{"compound": "SrLa5In4", "space_group": "P4/mmm", "method": "HSE", "calculated band-gap energy [eV]": 0.0}
{"compound": "AsGe₂HgP₃Zn", "space_group": "P1", "method": "GGA-PBEsol", "isotropic shear modulus μ (Hill approximation) [GPa]": 41.10, "Young's modulus (Voigt–Reuss–Hill average) [GPa]": 104.4, "highest Gamma-point phonon wavenumber of the calculated cell [cm-1]": 379.5, "energy relative to the composition-weighted average of Hg₂Ge₂P₃As and Zn₂Ge₂P₃As in their C2 forms [meV/atom]": 6.700, "Poisson's ratio (Voigt–Reuss–Hill average)": 0.270, "longitudinal acoustic velocity (polycrystalline average) [km s⁻¹]": 4.849}
{"compound": "In2GaP2Sb", "space_group": "Imm2", "system": "(010) surface, 12.5 Å film", "method": "r²SCAN", "IP [eV]": 4.8}
{"compound": "nickel dioxide", "space_group": "P6₃mc", "system": "sheet, 2-layer-thick film", "method": "HSE06+D3", "IP [eV]": 9.7}
{"compound": "cesium hexafluoroiodate(V)", "space_group": "R-3", "system": "(11-20) surface, t_film = 8.1 Å", "method": "HSE", "calculated minimum direct band gap [eV]": 5.902}
{"compound": "molybdenum trioxide", "space_group": "Pnna", "system": "neutral O vacancy (next to 1 Mo), 32-atom supercell, Mo-rich conditions", "method": "PET-OMAD-S (machine-learned potential)", "energy of formation [eV]": 0.6}
{"compound": "GeOsSc", "space_group": "P-62m", "system": "substitutional Si on the Ge site (next to 6 Os and 3 Sc), on 1 of 9 sublattice sites", "method": "LAK", "remark": "doubtful: it includes the strain energy of another functional's geometry", "ΔE_sub [eV]": -1.3}
{"compound": "CN₇Nb₃Ti₅", "space_group": "Cm", "system": "substitutional Ta on the Nb site (site 2 of 2), on 1 of 6 sublattice sites", "method": "r²SCAN", "DOS near EF (about ±0.4 eV) [states/eV per atom]": 0.397}
{"compound": "Cu3AgGa2Al2Te8", "space_group": "C2", "method": "PET-OMAD-S (machine-learned potential)", "cell volume per atom [Å3/atom]": 28}
{"compound": "N₅Sc₄Ti", "space_group": "I4/mmm", "system": "(110) surface, t_film = 4.4 Å", "method": "GGA-PBEsol", "work function [eV]": 2.2}
{"compound": "C₂HfIn₂V₃", "space_group": "P3m1", "method": "PET-MAD-S 1.6 (machine-learned potential)", "isotropic shear modulus μ (Hill approximation) [GPa]": 87.10, "Young's modulus (Voigt–Reuss–Hill average) [GPa]": 213.8, "elastic tensor component C11 [GPa]": 246.9, "elastic tensor component C12 [GPa]": 74.02, "elastic tensor component C13 [GPa]": 75.03, "elastic tensor component C33 [GPa]": 235.2}
{"compound": "Al₅Cu₇Zr", "space_group": "Cm", "system": "neutral Cu vacancy (site 2 of 3), 26-site supercell, all Δμ = 0 relative to the elemental phases", "method": "r²SCAN+SOC", "remark": "doubtful: it includes the strain energy of another functional's geometry", "energy of formation [eV]": 1.6}
{"compound": "Ca₂Ga₇Ge", "space_group": "P-4m2", "system": "neutral Ga vacancy (site 3 of 5), 30-site supercell, all Δμ = 0 relative to the elemental phases", "method": "DFT-LDA", "remark": "doubtful: it includes the strain energy of another functional's geometry", "energy of formation [eV]": 0.6}
{"compound": "MoCo5Pt6", "space_group": "Immm", "system": "(001) surface, 5.7 Å film", "method": "GGA-PBEsol", "surface formation energy [J/m²]": 2.6}
{"compound": "PtS₉SeSn₄", "space_group": "Cm", "system": "substitutional Br on the S site (site 9 of 9), 5.56% Br substitution", "method": "r²SCAN+rVV10", "calculated largest eigenvalue gap in the neighborhood of the Fermi level [eV]": 1.323, "calculated E_LUMO − E_HOMO [eV]": 0.000}
{"compound": "H₂HfSe₂", "space_group": "P-1", "method": "HISS", "calculated largest eigenvalue gap in the neighborhood of the Fermi level [eV]": 1.712, "calculated E_LUMO − E_HOMO [eV]": 1.712}
{"compound": "AuCuSn₂", "space_group": "P-3m1", "method": "PET-OMAD-S (machine-learned potential)", "formation energy per atom [eV atom⁻¹]": -0.1}
{"compound": "CSb₂Y₄", "space_group": "Fmmm", "method": "MACE-MPA-0 (machine-learned potential)", "cell volume per atom [Å3/atom]": 26}
{"compound": "Bi₂Cs₃K₂Li", "space_group": "R-3m", "method": "HSE", "elastic tensor component C44 [GPa]": 3.61, "Poisson's ratio (Voigt–Reuss–Hill average)": 0.269, "longitudinal acoustic velocity (polycrystalline average) [km s⁻¹]": 2.128, "polycrystalline shear wave velocity [km s⁻¹]": 1.196, "elastic-constant Debye temperature TD [K]": 111.8}
{"compound": "Sr2CuGa", "space_group": "R3m", "system": "(11-20) surface, 6.5 Å film", "method": "GGA-PBEsol", "DOS near EF (about ±0.2 eV) [states/eV per atom]": 0.906}
{"compound": "WSTe", "space_group": "P-6m2", "system": "Cl substituting for Te, 1 in 8", "method": "HSE06+D3(BJ)", "calculated E_LUMO − E_HOMO [eV]": 0.000}
{"compound": "tin selenide", "space_group": "I4/mmm", "system": "(110) surface, t_film = 6.0 Å", "method": "PET-OMat-S (machine-learned potential)", "surface formation energy [J/m²]": 0.1}
{"compound": "Cd₂Mg₃Se₃Te₃Zn", "space_group": "Cm", "method": "GGA-PBEsol", "remark": "doubtful", "mean high-frequency relative permittivity": 6.672, "isotropically averaged refractive index n(λ → ∞)": 2.583}
{"compound": "S₃TeW₂", "space_group": "C2/m", "system": "sheet, 2-layer-thick film", "method": "rVV10", "cleaving energy [J/m²]": 0.5}